## LiNbO2 (P63/mmc), +0.5% biaxial strain in the (11-20) plane
PBEsol results
energy relative to the unstrained cell: 0.368 meV/atom
mean in-plane stress, positive in tension: 1.776 GPa

## MoSi₆W₂ (C222), +1.6% [100] uniaxial strain
PBE results
energy relative to the unstrained cell: 3.810 meV/atom
uniaxial stress, positive in tension: 5.584 GPa

## YLuO3 (P3m1), +1.2% biaxial strain in the (0001) plane
revTPSS results
energy relative to the unstrained cell: 3.131 meV/atom
mean in-plane stress, positive in tension: 3.359 GPa

## Ag₅I₂PS₄ (Amm2), biaxially strained by -1% in the (001) plane
r²SCAN+D3(BJ) results
energy relative to the unstrained cell: 0.700 meV/atom
mean in-plane stress, positive in tension: -0.468 GPa

## RuCuAl4 (Cmmm), +2% biaxial strain in the (100) plane, other dimensions held
PET-MAD-S 1.6 (machine-learned potential) results
energy relative to the unstrained cell: 9.524 meV/atom
mean in-plane stress, positive in tension: 5.284 GPa

## CoCuNb₂Sn₂ (P3m1), +4.5% [11̄00] uniaxial strain
PET-OMat-S (machine-learned potential) results
energy relative to the unstrained cell: 15.73 meV/atom
uniaxial stress, positive in tension: 1.834 GPa

## BrFRb₂ (P4/mbm), [100] axis strained by +1%, remaining dimensions unchanged
MACE-MPA-0 (machine-learned potential) results
energy relative to the unstrained cell: 0.277 meV/atom
uniaxial stress, positive in tension: 0.273 GPa

## S₄SeTe₃Ti₄, ultrathin sheet, biaxial in-plane strain ε = +2.4%
PET-OMAD-S (machine-learned potential) results
energy relative to the unstrained cell: 9.029 meV/atom
mean in-plane stress, positive in tension: 1.636 N/m